Calculated properties

Nb2Pt9Al [P4/mmm], neutral Pt vacancy (site 3 of 4), 24-atom cell / DFT (PBEsol) (remark: doubtful: the average over energy may be far from the value at the Fermi level itself, and can even change the other way) / DOS within ~0.4 eV of E_F 0.678 states/eV per atom
TiTaAl2 [P4/mmm], neutral Ta vacancy, 32-atom cell / r2SCAN meta-GGA / mean outward relaxation of the nearest neighbours around the defect -0.012 Å / max. displacement of host atoms 0.018 Å
MnIr2Al3 [P4/mmm] / HSE06 hybrid DFT / DOS within ~0.2 eV of E_F 0.235 states/eV per atom / DOS spin polarization near E_F -48.06 % / largest atomic spin magnetic moment 3.542 μB
Ga8MgNi6 [R-3], neutral nickel self-interstitial, 30-site supercell, all Δμ = 0 relative to the elemental phases / r2SCAN meta-GGA / defect formation energy -0.13 eV
Fe4Si2Zr [P4_2/mnm] / HSE06 hybrid DFT / DOS within ~0.4 eV of E_F 0.368 states/eV per atom / DOS spin polarization near E_F -21.86 % / largest atomic spin magnetic moment 2.938 μB
Be17Zr2 [R-3m], neutral beryllium-site vacancy (12-fold site), supercell size: 38 atoms, chemical potential limit: Be-rich / SevenNet-0 (machine-learned potential) / defect formation energy 1.24 eV
Sn5S6 [C2/m], (110) surface, 11.8 Å film / r²SCAN+D3(BJ) (remark: doubtful: the cells may differ in a second way, such as a distortion that only some of them made, so their differences needn't come from the stated change) / γ_surf 0.18 J/m2
KNO2 [P2_1/c], (001)-oriented surface, film 13.4 angstroms in thickness / HSE06 hybrid DFT / calculated energy band gap 4.48 eV
S5Te3Zn8 [Cm] / DFT-LDA (remark: doubtful: it includes the strain energy of another functional's geometry) / E_f -0.64 eV/atom
BRu3 [Cmcm] / r2SCAN meta-GGA / unit cell dimension a 2.798 Å / cell length b 9.012 Å / c 7.386 Å / crystallographic density D_x 11.20 g/cm3 / avg. NN distance r_NN 2.157 Å / minimum nearest-neighbour distance 2.155 Å
AsCuGa2Se2 [Cmc2_1] / r2SCAN meta-GGA / average volume per atom 22.5 Å3/atom
TaIrO4 [C2/m], (001) surface, 12.7 Å film / HISS+SOC / E_vac − E_CBM 2.61 eV
Br5Cs2Ni [I4mm] / r2SCAN meta-GGA / directional harmonic mean hole mass ⟨1/m_h*⟩⁻¹ 1.360 m_e / largest atomic spin magnetic moment 0.907 μB
Ba3FeO6Sb2 [P-3m1], (10-10)-oriented surface, film 15.0 angstroms in thickness / r2SCAN meta-GGA (remark: not the ground state) / calculated energy band gap 0.00 eV
Mn3O7Zn [R-3], neutral oxygen-site vacancy (next to 3 Mn), 44-atom supercell / HSE06 hybrid DFT (remark: not the ground state; doubtful) / calculated max. energy gap near E_F 1.827 eV
Mn2O6Ti [P-31m], (10-10)-oriented surface, film 8.3 angstroms in thickness / r²SCAN+rVV10 (remark: not the ground state) / largest atomic spin magnetic moment 2.508 μB